Simulation summary

With r2SCAN+rVV10//rev-vdW-DF2, we obtain for NH2NH adsorbed on Ru(0001) precovered with 5.9 CH3 per nm² (1.02 nm² cell) (remark: the same calculation in rev-vdW-DF2 missed its lab check on clean surfaces) a formation energy (reference species: NH3(g), H2(g)) of 0.70 eV and an adsorption energy relative to that on the clean surface (positive = destabilized) of 0.65 eV.
With optB88-vdW//rev-vdW-DF2, we obtain for atomic H adsorbed on Si-terminated TaSi2(10-12) precovered with 7.9 Si per nm² (1.53 nm² cell) (remark: the same calculation in rev-vdW-DF2 missed its lab check on clean surfaces) a formation energy relative to H2(g) of -0.06 eV and an adsorption energy relative to that on the clean surface (positive = destabilized) of 0.27 eV.
With HSE06, we obtain for V_C near the interface of SiO2 on the 4H polytype of SiC, (1-100) face (2.0 Å into the 4H-SiC from interface 1, at a site bonded to 4 Si, Fermi level at the VBM of 4H-SiC, against graphite) (remark: one site in one model; the defect moves or rebonds away from this site; includes a wider rearrangement of the stack; not checked against measurements) an E_f (q = +2) of 1.15 eV.
With rev-vdW-DF2, we obtain for Ir(acac)(CO) adsorbed on the Ir(100) surface (acac: acetylacetonate) (remark: this method missed its lab check) an E_form using solid Ir and CH4, H2O and H2 gases as references of 5.03 eV.
Calculations on Zr(MeCp)(CH3) adsorbed on Si-terminated ZrSi2(021) (axes c < a < b) with RPBE//rev-vdW-DF2 (remark: the same calculation in rev-vdW-DF2 missed its lab check) yield a ΔEf (vs. Zr(s), CH4(g), H2(g)) of 5.99 eV.
With HISS, we obtain for V_O near the Al2O3/In0.5Ga0.5As(110) interface (0.3 Å into the amorphous Al2O3 from interface 1, the upper (110) face of In0.5Ga0.5As against Al2O3, at a site bonded to 2 Al + 1 Ga, Fermi level at the VBM of In0.5Ga0.5As, against O2 molecules) (remark: one site in one model; includes a wider rearrangement of the stack; not converged with the cell's size; not checked against measurements) an E_f (q = 0) of 4.15 eV.
Calculations on Ta(CH3OH)(CH3O)4N adsorbed on the N termination of epsilon-TaN(10-11) with r2SCAN+rVV10//rev-vdW-DF2 (remark: the same calculation in rev-vdW-DF2 missed its lab check; some starts fell apart, so it may be short-lived) yield a formation energy referenced to solid Ta and gas-phase CH4, H2O, NH3 and H2 of -2.88 eV.
With r2SCAN+rVV10//rev-vdW-DF2, we obtain for CH3O adsorbed on Rh(111) precovered with 9.9 F per nm² (1.01 nm² cell) (remark: the same calculation in rev-vdW-DF2 missed its lab check on clean surfaces; the slab's lower magnetic state isn't used) a formation energy E_f with respect to gaseous CH4, H2O and H2 of 0.60 eV and an adsorption energy relative to that on the clean surface (positive = destabilized) of -0.19 eV.
With HISS, we obtain for hydrogen interstitial close to the amorphous La2O3/amorphous SiO2 interface (host a-SiO2, depth from interface 2: 3.5 Å, bonded neighbors: 1 O at q = +1, 1 Si at q = -1, Fermi level: VBM of a-La2O3, reservoir: H2 molecules) (remark: one site in one model; includes a wider rearrangement of the stack; not checked against measurements) an E_f (q = +1) of -3.00 eV.
Calculations on interstitial O near the interface of amorphous Al2O3 on amorphous SiO2 (2.0 Å into the amorphous Al2O3 from interface 1, bonded to 1 Al + 1 O at charge +1, bonded to 3 Al at charge -2, Fermi level at the VBM of amorphous Al2O3, against O2 molecules) with HISS (remark: one site in one model; includes a wider rearrangement of the stack; not converged with the cell's size; its depth differs with its charge; not checked against measurements) yield an E_f (q = -1) of 2.92 eV and an E_f (q = -2) of 4.96 eV.
Calculations on Ru(CH3C(CH2)CH3)Cl3 on the mixed Al/Ru termination of RuAl(110) with optB88-vdW//rev-vdW-DF2 (remark: the same calculation in rev-vdW-DF2 missed its lab check) yield an E_form using solid Ru and CH4, HCl and H2 gases as references of -0.53 eV.
Calculations on adsorbed SiH2SiH2 on Sc–Si-terminated ScSi(010) (lattice constants ordered c < a < b) with optB88-vdW//rev-vdW-DF2 (remark: the same calculation in rev-vdW-DF2 missed its lab check) yield a formation energy (reference species: SiH4(g), H2(g)) of -1.57 eV.
With r2SCAN+rVV10//rev-vdW-DF2, we obtain for Al(CH3)2Cl2 on Al/Cu-terminated η2-CuAl(001) (axis setting b < c < a) (remark: the same calculation in rev-vdW-DF2 missed its lab check; some starts fell apart, so it may be short-lived) an E_form using solid Al and CH4, HCl and H2 gases as references of -3.16 eV.
Calculations on atomic H adsorbed on Al/Ni-terminated NiAl(110) precovered with 3.0 (EtCp) per nm² (1.64 nm² of surface per periodic cell) with optB88-vdW//rev-vdW-DF2 (remark: the same calculation in rev-vdW-DF2 missed its lab check on clean surfaces) yield a formation energy relative to H2(g) of -0.29 eV.
With HISS, we obtain for substitutional N on an O site near the amorphous Al2O3/amorphous InGaZn4O7 interface (0.3 Å into the amorphous Al2O3 from interface 1, at a site bonded to 1 Al + 1 Ga + 2 Zn, Fermi level at the VBM of amorphous InGaZn4O7, against N2 molecules and O2 molecules) (remark: one site in one model; not checked against measurements) an E_f (q = -1) of 6.69 eV.
With RPBE//rev-vdW-DF2, we obtain for CH3NC(CH3)N adsorbed on Ni/Si-terminated NiSi(010) (axes b < a < c) (remark: the same calculation in rev-vdW-DF2 missed its lab check) a formation energy E_f with respect to gaseous CH4, NH3 and H2 of 3.55 eV.
With HISS, we obtain for an O vacancy in the interface region of SiO2 on relaxed Si0.75Ge0.25(001) (2-coordinate site (bonded to Si) in a-SiO2, 3.1 Å away from interface 1, electron chemical potential at the Si0.75Ge0.25 VBM, O2 molecules as reservoir) (remark: one site in one model; not checked against measurements) an E_f (q = +1) of 8.36 eV and an E_f (q = 0) of 6.03 eV.
With rev-vdW-DF2, we obtain for Hf(NH2)F4 adsorbed on Hf/N-terminated HfN(100) (remark: this method missed its lab check) an E_form using solid Hf and HF, NH3 and H2 gases as references of -11.83 eV.
With RPBE//rev-vdW-DF2, we obtain for AlH(CH3) on N(CH3)2-covered, Al-terminated Al3Ta(110) (N(CH3)2 coverage 3.6 nm⁻²) (1.4 nm² of surface per periodic cell) (remark: the same calculation in rev-vdW-DF2 missed its lab check on clean surfaces; an adsorbed state may be short-lived) a reaction energy for formation from Al(s) and CH4(g) of 0.39 eV and an adsorption energy relative to that on the clean surface (positive = destabilized) of 0.01 eV.
With HSE06, we obtain for one F atom replacing one O atom in amorphous In-Ga oxide (In:Ga atomic ratio 1:2) (mean over 4 sites with 2 Ga around the defect's anion, Fermi level at the conduction band minimum, against ½F2 and ½O2) (remark: a learned potential made the glass; not checked against measurements; some sites trap no further electrons) an E_f (q = +1) of -0.40 eV.
With HSE06 (relaxed in HSE06), we obtain for O interstitial in amorphous In-Ga-Zn-O (In:Ga:Zn = 3:2:1) (at a site where it rests at charge 0 as a peroxide ion, with O bonded to In at 2.28 Å, In at 2.43 Å, In at 2.49 Å, and O bonded to In at 2.14 Å, In at 2.20 Å, In at 2.43 Å, Fermi level at the conduction band minimum, against ½O2) (remark: a learned potential made the glass; not checked against measurements, and a related check on crystals missed; one site in one model) an E_f (q = 0) of 1.23 eV and an E_f (q = -2) of -1.58 eV.
With HISS, we obtain for P-on-In defect near the interface of Al2O3 on an In-terminated InP(001) substrate (0.4 Å into the InP from interface 1, the upper cation-terminated (001) face of InP against Al2O3, at a site bonded to 3 O + 2 P, Fermi level at the VBM of InP, against black P and tetragonal In) (remark: one site in one model; a hybrid's energy for a metal is a doubtful reference; not checked against measurements) an E_f (q = +1) of 1.27 eV, an E_f (q = -1) of 4.22 eV and an E_f (q = -2) of 6.07 eV.
With r2SCAN, we obtain for a neutral Si vacancy in RhSi [Pnma] (rich limits set by the pure elements or spontaneous vacancies, ignoring other compounds) (remark: not checked against measurements) a defect formation energy (Rh-rich) of 1.38 eV and a defect formation energy (Si-rich) of 3.07 eV.
Calculations on Cl interstitial in amorphous InGaZnO4 (at a site where it rests at charge -1 as a chloride ion, with Cl bonded to Ga at 2.47 Å, In at 2.67 Å, Zn at 2.76 Å, In at 2.97 Å, Fermi level at the conduction band minimum, against ½Cl2) with HSE06 (relaxed in HSE06) (remark: a learned potential made the glass; not checked against measurements; one site in one model) yield an E_f (q = -1) of -0.85 eV.